* H2Sb2HfO6 (P-3m1, No. 164): PBE+D3(BJ) formation energy per atom -1.39 eV per atom
* Ba2AlNbO6 (barium aluminum niobate) (P4/mmm, No. 123): MACE-MPA-0 (machine-learned potential) formation energy per atom -2.96 eV per atom
* Au2AgSb (Amm2): PBEsol formation energy per atom 0.02 eV per atom
* ordered AgSe0.5S0.5 (R-3m, No. 166): PBE+D3 formation energy per atom -0.05 eV per atom
* CaLa2TiO6 (P21/c): r2SCAN (remark: doubtful: it includes the strain energy of another functional's geometry) formation energy per atom -3.63 eV per atom
* WTiO4 (Cmmm, No. 65): MS2 (remark: doubtful: it includes the strain energy of another functional's geometry) formation energy per atom -2.50 eV per atom
* SrAl2ZrO6 (R32): rSCAN (remark: doubtful: it includes the strain energy of another functional's geometry) formation energy per atom -3.36 eV per atom
* Hf2N2O (P2, No. 3): r2SCAN formation energy per atom -2.49 eV per atom
* Pd2Si (palladium silicide) (Fm-3m, No. 225): SevenNet-0 (machine-learned potential) formation energy per atom -0.66 eV per atom; vs observed: Pd2Si (P-62m): formation enthalpy -240 kJ/mol (298 K)
* ZnSiP2 (zinc silicon phosphide) (P3m1, No. 156): PET-OMAD-S (machine-learned potential) formation energy per atom -0.19 eV per atom; vs observed: ZnSiP2 (I-42d): formation enthalpy -123.9 kJ/mol
* Li2AgSbBr6 (Fm-3m, No. 225): r2SCAN formation energy per atom -0.89 eV per atom
* TaVO5 (C2/m, No. 12): PBE formation energy per atom -2.49 eV per atom
* Sr5Rh10Co4Si10 (Fmmm, No. 69): PBE formation energy per atom -0.74 eV per atom
* VSnSe4 (P-3m1, No. 164): PBE+D3(BJ) formation energy per atom -0.44 eV per atom
* ScNbO4 (scandium niobate) (P-4m2, No. 115): PBE (remark: doubtful: it includes the strain energy of another functional's geometry) formation energy per atom -2.93 eV per atom
* CoCu3 (Pmmm, No. 47): RPBE (remark: doubtful: it includes the strain energy of another functional's geometry) formation energy per atom 0.18 eV per atom
* Ag3CuIn4 (Pmm2, No. 25): LAK (remark: doubtful: it includes the strain energy of another functional's geometry) formation energy per atom 0.11 eV per atom
* Sc2BiAlO6 (P-6m2, No. 187): r2SCAN formation energy per atom -2.79 eV per atom
* SbBN2 (R3m): optB88-vdW (remark: doubtful: it includes the strain energy of another functional's geometry) formation energy per atom 0.19 eV per atom
* Ag4Bi (Ccce, No. 68): PBEsol formation energy per atom 0.16 eV per atom
* ZnGeN2 (zinc germanium nitride) (P-6m2, No. 187): r2SCAN (remark: doubtful: it includes the strain energy of another functional's geometry) formation energy per atom 0.67 eV per atom
* Ga3AlAs3Bi (Amm2, No. 38): r2SCAN+D4 formation energy per atom -0.31 eV per atom
* Al5N2Sb2As (C2, No. 5): PBEsol formation energy per atom -0.47 eV per atom
* AlB3N3As (Pmm2, No. 25): r2SCAN+D3(BJ) formation energy per atom -0.45 eV per atom
* Pb2AlTaO6 (P4/mmm, No. 123): rev-vdW-DF2 formation energy per atom -2.43 eV per atom
* AuAgSc2 (Fm-3m, No. 225): PBEsol formation energy per atom -0.60 eV per atom
* TlAlZr2O6 (Amm2, No. 38): MACE-MPA-0 (machine-learned potential) formation energy per atom -2.73 eV per atom
* GePb2C2Sn (Imm2): PET-MAD-S 1.6 (machine-learned potential) formation energy per atom 0.96 eV per atom
* NbWO4 (I-4m2, No. 119): LDA formation energy per atom -2.60 eV per atom
* Pb3ZrTi2O9 (Pmm2): r2SCAN+rVV10 formation energy per atom -2.65 eV per atom
* Fe4Ni3 (Immm, No. 71): PBEsol formation energy per atom -0.01 eV per atom
* Si3As4 (P6_3/m, No. 176): PBE+D2 formation energy per atom 0.25 eV per atom